Computed values

Q: What does DD-PBE0 on HSE06 geometries give for the (Ti_Hf + Si_Hf) complex in HfO₂ (space group Pca2₁, orthorhombic) (charge +1, spin 1/2, about C1 symmetry, nucleus: Hf with 7 O at 2.00 to 2.58 Å, 2.58 Å from the atom with the most spin) (remark: a lower, rearranged state exists; the electron may be partly the host's own)?
A: The ∫(ρ↑ − ρ↓) dV over the atom's Voronoi cell is -0.003 electrons.

Q: What does RPBE//rev-vdW-DF2 give for SiH₃N(CH₃)₂ adsorbed on (112)-oriented, Si-terminated tetragonal MoSi₂ after prior adsorption of 8.1 Cl atoms/nm² (simulation cell of 1.24 nm² in the surface plane) (remark: the same calculation in rev-vdW-DF2 missed its lab check on clean surfaces; the surface itself rearranges; the layer has a lower arrangement that the search missed; may include a further rebuilding of the surface; it binds differently on the clean surface)?
A: The adsorption energy penalty vs. the clean surface (positive = weaker binding) is 0.62 eV.

Task: estimate the HSE06 + one-dimensional multiphonon theory result for a N_O center in cubic O₃Sc₂ (space group Ia3̄, cubic) (total magnetic moment 1 μB for q = +2 and 0 μB for q = +1) (remark: such values missed their lab check badly, and real capture can be far faster).
Answer: σ_p (direct multiphonon, 300 K, q = +1) 3.1e-19 cm², σ_p (direct multiphonon, 150 K, q = +1) 4.6e-20 cm², σ_p (direct multiphonon, 450 K, q = +1) 8.1e-19 cm², C_p (300 K, direct multiphonon capture, defect charge q = +1 before capture) 1.4e-12 cm³/s and apparent activation energy E_σ for hole capture at charge +1, from the cross-section near 300 K 0.06 eV

Q: What does r²SCAN on HSE06 geometries give for B on N's site next to Mg on B's site in h-BN (space group P63/mmc) (at the measured lattice, charge +2, spin 1/2, about Cs symmetry, nucleus: B with 3 N at 1.43 to 1.48 Å, 2.52 Å from the atom with the most spin, mean of 2 alike) (remark: in a test radical the isotropic part was over 25% off the all-electron value)?
A: The ¹¹B Fermi contact term A_iso is 17.9 MHz and the ¹¹B anisotropic hyperfine constant b (A∥ = a + 2b) is 1.62 MHz.

Q: What does HSE06 on r²SCAN geometries give for an O atom (bonded to 3 Ga; 2.87 Å from the defect) at an O vacancy holding one H (charge +1; as H on metal; the missing O was bonded to 1 In and 3 Ga; nearest metals Ga at 1.9 Å, Ga at 1.9 Å, Ga at 2.2 Å, In at 2.3 Å and Ga at 3.4 Å) in amorphous In-Ga oxide (In:Ga = 1:2) (remark: such values missed their lab check; a learned potential made the glass)?
A: The electric quadrupole coupling constant C_Q of the O-17 nucleus is -5.01 MHz.

Q: What does LAK on r²SCAN geometries give for a Zn atom (neighbours O at 1.92, 1.98 and 1.99 Å; H at 1.63 Å; nearest metal In at 3.15 Å; 1.63 Å from the defect) at interstitial H (charge -1; as H on metal; nearest metals Zn at 1.6 Å, In at 1.9 Å, In at 2.3 Å, Zn at 3.0 Å and Zn at 3.5 Å) in amorphous In-Ga-Zn oxide (In:Ga:Zn = 3:1:1) (remark: such values missed their lab check; a learned potential made the glass; usually not the lowest form at this charge)?
A: The ⁶⁷Zn quadrupole coupling C_Q (eQV_zz/h) is 17.2 MHz and the electric field gradient asymmetry parameter is 0.51.

Task: estimate the DD-r²SCAN result for the (V_Ge + B_Ge) complex in zinc-blende GeSi (ordered compound, not a random alloy, M_tot(q = 0) = 1 μB, M_tot(q = -1) = 0 μB) (remark: the same atoms are lower as another defect; the spin is unsure).
Answer: total mass-weighted distortion ΔQ (0/-1) 4.39 amu^½ Å and peak atomic displacement for the 0/-1 charge-state pair 0.42 Å

Task: estimate the r²SCAN + harmonic transition-state theory result for Ar interstitial migration in AlTi (space group P4/mmm, tetragonal) (along the easiest direction in the (001) plane, Ar gas at 1 bar, solution kept dilute, compounds not allowed to form) (remark: not checked against measurements; run without spin, though r2SCAN would give the crystal moments; reaching this path from the most stable site may cost more).
Answer: log10 permeability in atoms/(m·s) at 100 °C -116.0, log10 permeability in atoms/(m·s) at 400 °C -57.4 and log10 permeability in atoms/(m·s) at 800 °C -30.1

Task: estimate the RPBE result for a Ga dangling bond (backed by two Sb and one O) near the interface of Al2O3 on Ga-terminated GaSb(001) (0.2 Å into the GaSb from interface 1, the upper cation-terminated (001) face of GaSb against Al2O3, total charge 0, reaction: Ga• + H2O → Ga-OH + H) (remark: one path at one site in one model; more than one step, with one saddle converged; the released atom ends up bonded, not free; the products have a lower arrangement; not checked against measurements).
Answer: back-reaction barrier, E_b,rev 0.57 eV

Q: What does harmonic transition-state theory on optB88-vdW//rev-vdW-DF2 give for the bond scission of adsorbed CHC(O)CHC(O)O that gives CC(O)CHC(O)O* and H* on rhodium (100) (remark: the same calculation in rev-vdW-DF2 missed its lab check on barriers)?
A: The log10 of the rate constant of the forward reaction in s⁻¹ at 200 °C is 6.7, the log10 of the rate constant of the forward reaction in s⁻¹ at 300 °C is 7.9, the log10 of the rate constant of the forward reaction in s⁻¹ at 400 °C is 8.7 and the log10 of the reverse rate constant in s⁻¹ at 300 °C, per site at unit coverages is 6.1.

Task: estimate the RPBE on rescaled r²SCAN geometries result for an unsupported (101̄1) film with a thickness of 1.07 nm, made of Si₂V (space group P6₂22, hexagonal) (atomic layers: 23, termination: Si on both faces, as-cut spacing to next Si layer: 0.60 Å) (remark: not checked against measurements).
Answer: excess energy with respect to bulk at 0 K with diamond-cubic silicon as the reference for surplus atoms 0.278 eV atom⁻¹ and excess energy per unit nominal surface area at 0 K with diamond-structure silicon as the reference for surplus atoms 1.87 J m⁻²

Task: estimate the ωB97M-V//ωB97X-D3(BJ) result for the gas-phase protolysis Ta(CH3O)(CH3)2Cl2 + CH3OH → Ta(CH3O)2(CH3)Cl2 + CH4 (remark: this method missed its lab check on activation energies).
Answer: activation enthalpy at 298 K relative to the separated reactants on the singlet surface 12.1 kJ/mol

Q: What does rev-vdW-DF2 give for Pd_6 cluster supported on a MoTe₂ monolayer (lowest-energy isomer identified, without surface reaction) (remark: the same calculation in r2SCAN+rVV10 missed its lab check)?
A: The cluster binding energy per atom vs. separated adatoms on the surface (positive = bound) is 0.25 eV, the energy to remove one atom from the cluster as an isolated adatom is 0.41 eV, the energy per atom above the bulk-metal reference is 1.25 eV and the energy released per atom on forming the adsorbed cluster from free gas-phase atoms (positive if exothermic) is 2.77 eV.

Task: estimate the r²SCAN on HSE06 geometries result for F at an interstitial site paired with a vanadium-for-Si substitution in 4H-CSi (space group P6₃mc, hexagonal) (4H polytype, charge -1, spin 1/2, on the hexagonal site of Si, about Cs symmetry, nucleus: V with 1 F at 1.89 Å and 4 C at 1.99 to 2.03 Å, part of the defect and with the most spin) (remark: transition-metal guests' couplings missed their lab check; the orbital term is left out, and may be large).
Answer: A_iso(⁵¹V) -23.4 MHz and dipolar ⁵¹V hyperfine coupling T (A∥ = a_iso + 2T) -81.0 MHz

Q: What does rev-vdW-DF2 give for the reaction CH3OH* → CH3* + OH* on Ru(10-15) precovered with 1.2 dmbd per nm² (1.69 nm² cell, dmbd: 2,3-dimethylbutadiene) (remark: not checked against measurements)?
A: The reaction energy relative to isolated adsorbed species, without coadsorbate interactions is -1.48 eV.

Task: estimate the rev-vdW-DF2 result for atomic H on Si-terminated NbSi₂(101̄2) with 9.8 H per nm² preadsorbed (simulation cell of 1.53 nm² in the surface plane) (remark: this method missed its lab check on clean surfaces).
Answer: formation energy E_f with respect to gaseous H₂ -0.23 eV and adsorption energy penalty vs. the clean surface (positive = weaker binding) 0.22 eV